Computed values

| compound | symmetry | case | method | remark | result |
|---|---|---|---|---|---|
| Ba$_{2}$H$_{3}$Br | P$\bar{3}$m1 | Se-on-Br substitution, site fraction 1/9 | DFT-LDA | doubtful: the k-mesh, or the interpolation on it, may be too coarse | total magnetic moment per cell 0.491 μ_B; max. atomic spin moment m$_{s}$ 0.021 μ_B |
| Co$_{4}$NiSi$_{5}$ | P4/m | neutral Ni-on-Co antisite defect, 30-atom simulation cell | r2SCAN meta-GGA | doubtful: the cell may not be fully relaxed | density of electronic states g(E) within roughly 0.4 eV on either side of the Fermi level 0.432 states/eV per atom; DOS spin polarization near E$_{F}$ -19.10 %; total magnetic moment per cell 4.484 μ_B; max. atomic spin moment m$_{s}$ 0.676 μ_B |
| ordered Ta$_{1.5}$Nb$_{0.5}$Ga | Amm2 | - | PET-OMAD-S (machine-learned potential) | - | polycrystalline transverse sound velocity 2.193 km/s; Debye temperature derived from elastic moduli 286.1 K |
| Ca$_{3}$Ni$_{2}$Zn$_{2}$Sb$_{4}$ | P$\bar{3}$m1 | neutral Zn-on-Ca antisite defect (9-fold site), 33-atom supercell, referenced to the pure elements | HSE06 hybrid DFT | doubtful: it includes the strain energy of another functional's geometry | E$_{f}$ 2.6 eV |
| Cs2MnCl6 | Fm-3m | neutral Cl vacancy, 36-atom cell | DFT (PBEsol) | doubtful | calculated largest energy gap near the Fermi level 0.739 eV |
| ordered Mo$_{0.5}$W$_{0.5}$O$_{3}$ | P4mm | neutral Mo vacancy, 32-atom supercell, referenced to the pure elements | r2SCAN meta-GGA | doubtful: the cell's symmetry or starting geometry may have kept it from a lower structure | E$_{f}$ 17.1 eV |
| Mn$_{3}$Pt | Pm$\bar{3}$m | Ru-on-Mn substitution, with 16.7% ruthenium | DFT (PBEsol) | doubtful | density of electronic states g(E) within roughly 0.4 eV on either side of the Fermi level 0.990 states/eV per atom; DOS spin polarization near E$_{F}$ 8.81 %; max. atomic spin moment m$_{s}$ 2.750 μ_B |
| stannite copper iron tin sulfide | - | Cd-on-Cu substitution, site fraction 1/8 | PET-OMat-S (machine-learned potential) | not the ground state | substitution energy E$_{sub}$ 0.0 eV |
| Sn$_{2}$Ge$_{2}$S$_{3}$Se$_{5}$ | Pm | - | r2SCAN+rVV10 | - | E$_{f}$ -0.3 eV atom⁻¹ |
| Co3Cu5 | P2/m | - | EAM (force field) | - | bulk modulus 126 GPa |
| Ni$_{2}$PtAgCu$_{4}$ | Pmm2 | - | SevenNet-l3i5 (machine-learned potential) | - | Hill-averaged shear modulus G$_{H}$ 44.83 GPa; isotropic Young's modulus in the Voigt–Reuss–Hill (VRH) scheme 122.3 GPa; highest zone-center phonon frequency of the computed cell 247.2 1/cm; enthalpy of mixing ΔH$_{mix}$ from the Pmm2 end members Ni$_{3}$AgCu$_{4}$ and Pt$_{3}$AgCu$_{4}$ 4.406 meV/atom; Poisson's ratio ν$_{H}$ in the Hill approximation 0.364; v$_{L}$ (polycrystal) 4.384 km/s |
| Cs$_{2}$InCrI$_{6}$ | Fm$\bar{3}$m | (110) facet, 16.6 Å slab | DFT (PBEsol) | not the ground state | surface energy γ 0.1 J/m2 |
| KH$_{3}$O$_{2}$ | P2$_{1}$/c | neutral H vacancy (site 1 of 3), 24-atom simulation cell | LAK | - | calculated energy separation between the highest filled and lowest empty states 1.944 eV |
| Pt4SSe4Te3 | Pm | sheet, 2 layers | DFT-LDA | - | density of electronic states g(E) within roughly 0.2 eV on either side of the Fermi level 0.271 states/eV per atom |
| ScTiGe | P4/nmm | - | WC | - | density of electronic states g(E) within roughly 0.4 eV on either side of the Fermi level 0.895 states/eV per atom |
| ScCu$_{5}$Ga$_{7}$ | Cm | Zn-on-Ga substitution (next to 4 Cu, 9 Ga and 1 Sc), site fraction 1/14 | DFT-LDA | doubtful: it includes the strain energy of another functional's geometry | substitution energy E$_{sub}$ 0.0 eV |
| OsAl | - | thin (110)-oriented layer, roughly 11 angstroms thick | DFT (PBEsol) | - | lattice constant a 2.995 angstrom; b 4.235 angstrom; average distance from each atom to its closest neighbor 2.577 angstrom; vertical height h between the lowest and highest atoms 8.626 angstrom |
| Hf3V2Se9Te | P3m1 | Nb substituting for V (next to 6 Se), 1 in 6 | PBEsol+DMFT | - | largest long-lived d-shell local moment in the paramagnetic state 1.493 μ_B; largest instantaneous d-shell magnetic moment 2.203 μ_B |
| manganese(II) nitride (Mn$_{3}$N$_{2}$) | R$\bar{3}$c | (0001) facet, 9.1 Å slab | DFT-LDA | doubtful: it includes the strain energy of another functional's geometry | surface energy γ 1.3 J/m2 |
| RbNaPtF6 | P312 | neutral Ar interstitial, 27-atom cell | DSH | - | calculated largest energy gap near the Fermi level 9.373 eV; calculated energy separation between the highest filled and lowest empty states 9.373 eV |
| Sc$_{3}$Zr | P4/mmm | (110) facet, 11.3 Å slab | DFT-LDA | - | E$_{vac}$ − E$_{F}$ 3.2 eV |
| ZrTaNb$_{4}$N$_{6}$ | P3m1 | neutral Nb vacancy (site 2 of 4), 48-atom simulation cell | HSE12s | - | density of electronic states g(E) within roughly 0.4 eV on either side of the Fermi level 0.230 states/eV per atom |
| HfTaAg | P4/nmm | (100) surface, 13.5 Å film | HSE06 hybrid DFT | - | E$_{vac}$ − E$_{F}$ 3.7 eV |
| thiodithiazyl dichloride (N$_{2}$S$_{3}$Cl$_{2}$) | P2$_{1}$ | 2D sheet, layer number N = 1 | HSE06+D3 | - | average distance from each atom to its closest neighbor 1.818 angstrom; vertical height h between the lowest and highest atoms 2.803 angstrom; lattice constant a 5.451 angstrom; b 6.486 angstrom |